Calculated properties

trigonal Fe7Al2 intermetallic [P-3m1], +1.2% biaxial strain in the (0001) plane by HSE06 -> magnetization M 2.15 μ_B/atom